DFT results

crystal & system & method & remark & isotropic ⁷⁵As hyperfine coupling a [MHz] & axial ⁷⁵As hyperfine coupling b (A∥ = a + 2b) [MHz] \\
\hline
GaAs (gallium arsenide) & Ga–As defect pair ($\mathrm{Ga_{As}}$–$\mathrm{As_{Ga}}$), charge -1, spin 1/2, about C3v symmetry, nucleus: As with 4 Ga at 2.45 to 2.46 Å, 3.93 Å from the atom with the most spin, mean of 6 alike & r2SCAN on HSE06 geometries & this charge is never the stable one; the isotropic part lacks core polarization; in a test radical the isotropic part was over 25% off the all-electron value & 70.0 & 3.62 \\